Calculated properties

A platinum-for-indium substitution in indium(III) phosphide (charge +1, spin 1, about Cs symmetry, nucleus: P with 1 Pt at 2.35 Å and 3 In at 2.59 to 2.63 Å, 2.35 Å from the atom with the most spin, mean of 2 alike) was studied in hybrid DFT (HSE06) (remark: the ground state is unsure; the isotropic part lacks core polarization), where its ³¹P principal hyperfine coupling constant (smallest in magnitude) equals 45.8 MHz, its median-magnitude eigenvalue of A(³¹P) equals 63.8 MHz and its ³¹P A-tensor principal component of greatest magnitude equals 135 MHz.
A silicon-for-phosphorus substitution in gallium(III) phosphide (charge 0, spin 1/2, about Cs symmetry, nucleus: P with 4 Ga at 2.34 to 2.37 Å, 3.91 Å from the atom with the most spin) was studied in hybrid DFT (HSE06) (remark: probably depends on the cell's size; sensitive to the k-mesh; the isotropic part lacks core polarization), where its ³¹P principal hyperfine coupling constant (smallest in magnitude) equals -5.84 MHz, its median-magnitude eigenvalue of A(³¹P) equals -8.02 MHz and its ³¹P A-tensor principal component of greatest magnitude equals 30.4 MHz.